Calculated properties

Compound; Space group; Case; Theory; Shear modulus of elasticity [GPa]; Young's modulus (Y) [GPa]; expt.
Cu7BeGe; Cm; -; r2SCAN meta-GGA; 45; 122; -
CsAgI2; Cmcm; -; r2SCAN+rVV10; 7; 18; -
La5Te4; I4/m; -; r2SCAN meta-GGA; 21; 55; -
Ti6N5; C2/m; -; r2SCAN meta-GGA; 161; 397; -
Li3InGa2O6; C2/m; -; r2SCAN+rVV10; 72; 183; -
NiRh3Pt2; P4/mmm; -; r2SCAN meta-GGA; 126; 326; -
Y7Ir6; R-3m; no spin; r2SCAN meta-GGA; 38.1; 101; -
LaY5W4Sb2O24; P2; -; DFT (PBEsol); 62; 160; -
Cs12Ag5BiCuTa5Te20Se4; F222; -; r2SCAN+rVV10; 5; 15; -
Ti2TaC3; Immm; -; r2SCAN meta-GGA; 219; 524; -
SrCa2SiO5; P-4c2; -; r2SCAN meta-GGA; 45; 109; -
Ti5AlPb2; P4/mmm; -; r2SCAN meta-GGA; 42; 108; -
Nb3Ni11TlSb2; P4/mmm; -; r2SCAN meta-GGA; 38; 100; -
ordered Cd0.5Zn0.5Se0.5S0.5; Pmc21; -; r2SCAN+rVV10; 21; 58; -
ordered As4Se0.5S2.5; P1; -; r2SCAN+rVV10; 6; 16; -
Al2ZrTe4; P-3m1; -; r2SCAN+D4; 15; 38; -
MnF2 (manganese(II) fluoride); Pca21; -; r2SCAN+U; 39; 103; MnF2 (rutile, P42/mnm): shear modulus 30.84 GPa (298 K, Hill average from single-crystal elastic constants, resonance)
Zr2SnN4; Fd-3m; -; r2SCAN+rVV10; 107; 273; -
AlTi2N3; P4/nmm; -; r2SCAN meta-GGA; 202; 490; -
triclinic CaSi2O5; -; -; r2SCAN meta-GGA; 83; 208; -
antifluorite dicalcium silicide; -; -; r2SCAN meta-GGA; 27; 66; -
Sc3ZrGaSi2Te; Cmcm; -; r2SCAN+rVV10; 54; 131; -
ordered Hf0.5Zr0.5O2; I-4m2; -; r2SCAN meta-GGA; 45; 124; -
VBO4; I-4; -; r2SCAN meta-GGA; 24; 52; -